rhombohedral TlKI2 (R3m, no. 160) was studied in HSE06, where its unit cell dimension a equals 4.926 Å, its length of lattice vector c equals 26.09 Å, its density equals 4.520 g/cm³, its nearest-neighbor distance averaged over all atoms equals 3.566 Å and its avg. distance from Tl to its 6 NNs equals 3.562 Å.
trigonal Zn2HgCdSe4 (P3m1, no. 156) (at 2 GPa) was studied in HSE06, where its unit cell dimension a equals 4.127 Å, its length of lattice vector c equals 13.70 Å, its density equals 6.242 g/cm³, its nearest-neighbor distance averaged over all atoms equals 2.512 Å, its minimum first-shell distance around Cd equals 2.592 Å and its maximum first-shell Cd–neighbour separation r_max equals 2.612 Å.
rhombohedral In2YNaBr6 (R3, no. 146) (+3.6% shear strain between [0001] and [11-20]) was studied in HSE06, where its theoretical bandgap energy equals 4.33 eV.
In the lab, MgAs4 (P41212) shows a density of 4.62 g/cm³. monoclinic MgAs4 (P2_1/c, no. 14) was studied in HSE06, where its density equals 4.600 g/cm³, its nearest-neighbor distance averaged over all atoms equals 2.477 Å, its unit cell dimension a equals 5.378 Å, its b-axis lattice constant equals 5.465 Å, its length of lattice vector c equals 8.045 Å and its β (conventional cell) equals 98.36 °.
Within r2SCAN, orthorhombic Ir6Hf3Mg2Li (Immm, no. 71) is found to have a mean atomic volume of 15.7 Å^3/atom.
Within PET-MAD-S 1.6 (machine-learned potential), Cs3LuBrCl5 (P1) is found to have a B0 of 13 GPa.
rhombohedral Sr4N2HI (R-3m, no. 166) was studied in r2SCAN, where its theoretical bandgap energy equals 2.28 eV.
cubic Mg3HgSe4 (P-43m, no. 215) was studied in PBEsol, where its me* equals 0.13 m0.
hexagonal KGeP (P6_3mc, no. 186) was studied in PBEsol+D3, where its directional harmonic mean hole mass ⟨1/mh*⟩⁻¹ equals 0.346 m0.
Within HSE06, rhombohedral SnPb6Te7 (R-3m, no. 166) is found to have a theoretical bandgap energy of 1.00 eV.
Within PBEsol, tetragonal SrBa2NSb (P4/mmm, no. 123) is found to have a G_VRH of 30.30 GPa, a VRH Young's modulus of 73.79 GPa, an elastic modulus C11 of 82.24 GPa, an elastic modulus C12 of 22.43 GPa, an elastic modulus C13 of 22.52 GPa and an elastic modulus C33 of 92.83 GPa.
Within HSE03, Rh4Ni (I4/m) is found to have a theoretical bandgap energy of 0.00 eV.
Within HSE06, tetragonal AlIn2Sc (I-4m2, no. 119) is found to have a B0 of 71 GPa.
Within PET-OMAD-S (machine-learned potential), tetragonal Ag2BaSi2 (I4/mmm, no. 139) (on the lattice of BaAg2Ge2) is found to have a lowest optical phonon frequency at Γ (imaginary shown as negative) of 61.80 cm⁻¹.
Si2O3 (P21/c) was studied in r2SCAN, where its density equals 2.924 g/cm³, its nearest-neighbor distance averaged over all atoms equals 1.695 Å, its b-axis lattice constant equals 4.499 Å, its length of lattice vector c equals 6.496 Å, its β (conventional cell) equals 109.0 ° and its average of the 6 shortest interatomic distances from the Si site equals 2.191 Å.
IrSbTe (P213) was studied in ωB97X, where its theoretical bandgap energy equals 5.32 eV.